- the gas-phase dissociative ionization e⁻ + HiPr-amd → (CH3)2CHNHC(CH3)NC(CH3)2 + H⁺ + 2 e⁻, parent molecule: N,N'-diisopropylacetamidine: r2SCAN-D4//ωB97X-D3(BJ) thermochemical threshold energy at 0 K 17.02 eV
- gas-phase ion-pair formation e⁻ + SiMe2I2 → SiMeI2⁺ + CH3⁻ + e⁻: B2GP-PLYP-D3(BJ)//ωB97X-D3(BJ) (remark: not checked against measurements) thermochemical threshold energy at 0 K 10.64 eV
- ion-pair production in the gas phase (e + AlH₂Cl → AlHCl⁺ + H⁻ + e): PBE0-D3(BJ)//ωB97X-D3(BJ) (remark: not checked against measurements) thermochemical threshold energy at 0 K 10.30 eV
- dissociative ionization of gas-phase ZrF₄(NH₃) by electron impact to give ZrF₃(NH₃)⁺ + F + 2e⁻: B2GP-PLYP-D3(BJ)//ωB97X-D3(BJ) (remark: not checked against measurements) thermochemical threshold energy at 0 K 12.75 eV
- gas-phase dissociative electron attachment e⁻ + tBu-amd → CH3C(N)NC(CH3)3 + tBu⁻, parent molecule: the neutral radical of the N,N'-di-tert-butylacetamidinato ligand: r2SCAN-D4//ωB97X-D3(BJ) (remark: not checked against measurements) thermochemical threshold energy at 0 K 2.70 eV
- gas-phase dissociative electron attachment e⁻ + ZnCpMe → ZnMe + Cp⁻: ωB97M-V//ωB97X-D3(BJ) (remark: not checked against measurements) thermochemical threshold energy at 0 K 1.31 eV
- ion-pair production in the gas phase (e + SiH(OH) → Si(OH)⁺ + H⁻ + e): CCSD(T)//ωB97X-D3(BJ) (remark: not checked against measurements) thermochemical threshold energy at 0 K 9.06 eV
- gas-phase negative ion formation via e⁻ + SF₂Cl → SFCl⁻ + F: PBE0-D3(BJ)//ωB97X-D3(BJ) (remark: not checked against measurements) thermochemical threshold energy at 0 K 0.38 eV